* C₁₂H₁₈N₂O₄ (space group #4): r2SCAN+rVV10 energy above hull 225 meV/atom, cohesive energy 4.57 eV/atom, density 1.44 g/cm³
* CaCl₄CsCu (space group #11): r2SCAN+rVV10 energy above hull 45 meV/atom, cohesive energy 3.83 eV/atom, density 3.37 g/cm³
* Cs2ZnSiSe4 (space group Fddd): r2SCAN+rVV10 energy above hull 2 meV/atom, cohesive energy 3.45 eV/atom, density 4.29 g/cm³
* FeO₆PbPt (space group #147): DFT-r2SCAN energy above hull 51 meV/atom, cohesive energy 4.36 eV/atom, density 8.44 g/cm³, formation energy with spin-orbit coupling -0.978 eV/atom